DFT results

r2SCAN+rVV10 run on Mg5SiP2 (P-1) finished: net magnetic moment μ = 0.00 μB/atom
r2SCAN run on Ti3NbGe2 (Pmm2) finished: net magnetic moment μ = 0.00 μB/atom
r2SCAN run on LiHoGe (P-62m) finished: cell volume per atom = 20.0 Å3/atom
r2SCAN run on YFeC (P42/mmc) finished: G = 63 GPa, Young's modulus of elasticity = 160 GPa
r2SCAN+rVV10 run on Sc(AsF6)F2 (R-3m) finished: E_form = -2.89 eV per atom
r2SCAN+rVV10 run on RhNb2O7 (C2/c) finished: E_form = -2.30 eV per atom
r2SCAN run on BaCoO2 (I-42d) finished: incompressibility = 97 GPa
r2SCAN run on KMnO2 (I-42d) finished: theoretical minimum direct band gap = 0.87 eV
r2SCAN run on Cu4IrO4 (Pmmm) finished: E_form = -0.64 eV per atom
r2SCAN run on SrHf2O5 (Cmmm) finished: cell volume per atom = 13.7 Å3/atom
r2SCAN+U run on AlRuVO5 (P21/c) finished: largest atomic magnetic moment = 1.44 Bohr magnetons, saturation magnetisation μ_0M_s = 0.00 T, abs(P(E_F)) = 0.00 %
r2SCAN run on Cu2Mn3Se4 (P-43m) finished: cell volume per atom = 21.6 Å3/atom